compound & symmetry & case & theory & calculated energy gap [eV] \\
\hline
cubic O6 Pb1 Ra2 Te1(110) surface & Fm-3m & slab thickness = 9.2 Å & HISS & 2.26 \\